Q: What does HSE06+D3(BJ) give for AuAlS2 (#49)?
A: The average electron effective mass is 0.32 mₑ.

Q: What does PBEsol give for ordered Si0.5Ge0.5N (#31)?
A: The calculated energy gap is 1.30 eV.

Task: estimate the MACE-MPA-0 (machine-learned potential) result for Au2AgGa (#166).
Answer: heat of formation -0.06 eV atom⁻¹

Q: What does PBEsol give for Zr6Si2P (#189)?
A: The heat of formation is -0.94 eV atom⁻¹.

Task: estimate the LDA result for TiAu3 (#221).
Answer: mean atomic volume 16.5 Å3/atom

Q: What does PBEsol give for Ti2VC (#194)?
A: The heat of formation is -0.34 eV atom⁻¹.

Q: What does PET-OMat-S (machine-learned potential) give for Zn6SSe5 (#156)?
A: The arithmetic mean of the Voigt and Reuss shear moduli is 27.39 GPa, the Hill Young's modulus E_H is 70.77 GPa, the single-crystal elastic constant C11 is 94.79 GPa, the single-crystal elastic constant C12 is 41.69 GPa, the single-crystal elastic constant C13 is 31.34 GPa and the single-crystal elastic constant C33 is 112.0 GPa.

Task: estimate the PBEsol result for MgY2ScP (#123).
Answer: lowest q = 0 optical phonon frequency ν_opt (minus sign if imaginary) 84.27 cm^-1

Task: estimate the r2SCAN+rVV10 result for Ti3S4Te2 (P-3m1).
Answer: calculated energy gap 0.00 eV

Task: estimate the vdW-DF-cx result for Sn3Ge5 (P-43m).
Answer: heat of formation 0.03 eV atom⁻¹

Q: What does r²SCAN give for MgSbSe2Br (#12)?
A: The calculated energy gap is 1.85 eV.

Q: What does r²SCAN give for ScHfTi2N4 (#10)?
A: The a is 5.346 Å, the unit cell dimension b is 3.096 Å, the cell length c is 5.356 Å, the crystallographic density D_x is 7.453 g/cm^3, the average nearest-neighbour interatomic distance is 2.169 Å and the lattice angle β of the conventional cell is 109.4 deg.

Task: estimate the HSE06 result for Rb2MgCl2Br2 (#139).
Answer: calculated energy gap 5.53 eV

Task: estimate the HSE06+D3(BJ) result for Al2Te5 (#36).
Answer: calculated energy gap 1.40 eV

Task: estimate the PBEsol result for Hf2MoRu (#123) (remark: without LO-TO splitting).
Answer: highest Γ-point phonon frequency 215 cm^-1

Task: estimate the PET-OMat-S (machine-learned potential) result for Y2Si (R-3m) (remark: without LO-TO splitting).
Answer: highest Γ-point phonon frequency 261 cm^-1

Task: estimate the PBEsol result for CaIn2Zn2 (#69).
Answer: electronic density of states near the Fermi level (within about 0.4 eV) 0.378 states/eV per atom and highest phonon frequency at q = 0 for the cell used in the calculation 241.3 cm^-1

Q: What does PBEsol give for SrMg2H6 (#162) (-1.5% equibiaxial strain in (11-20))?
A: The total energy per atom referenced to zero strain is 1.272 meV atom⁻¹ and the mean in-plane stress (negative in compression) is -0.975 GPa.

Q: What does PBEsol give for Ba2SiS2Se2 (#11)?
A: The hole eff. mass (directional harmonic avg.) is 0.847 mₑ, the arithmetic mean of the Voigt and Reuss shear moduli is 17.87 GPa, the Hill Young's modulus E_H is 45.35 GPa, the Voigt-Reuss-Hill Poisson ratio ν_VRH is 0.269, the longitudinal acoustic velocity (polycrystalline average) is 3.542 km/s and the transverse acoustic velocity v_T in polycrystalline form is 1.991 km/s.

Q: What does PBEsol give for ordered Sc0.25Al0.75N (#38)?
A: The mean atomic volume is 11.8 Å3/atom.

Task: estimate the LDA result for Zr2VFe3 (R-3m) (at 12 GPa) (remark: doubtful: the result may owe much to the strain of another method's geometry).
Answer: magnetic moment 0.39 μB per atom

Q: What does MACE-MPA-0 (machine-learned potential) give for ordered KCl0.2I0.8 (#71)?
A: The mean atomic volume is 43.3 Å3/atom.

Q: What does PBEsol give for RbTlI2 (#160)?
A: The hole eff. mass (directional harmonic avg.) is 1.647 mₑ, the arithmetic mean of the Voigt and Reuss shear moduli is 5.45 GPa, the Hill Young's modulus E_H is 14.47 GPa, the single-crystal elastic constant C11 is 17.92 GPa and the single-crystal elastic constant C12 is 10.57 GPa.

Q: What does PBEsol give for W6B3C (#38)?
A: The electronic density of states near the Fermi level (within about 0.2 eV) is 0.489 states/eV per atom, the arithmetic mean of the Voigt and Reuss shear moduli is 133.2 GPa, the Hill Young's modulus E_H is 354.2 GPa, the Voigt-Reuss-Hill Poisson ratio ν_VRH is 0.329, the longitudinal acoustic velocity (polycrystalline average) is 5.573 km/s and the transverse acoustic velocity v_T in polycrystalline form is 2.812 km/s.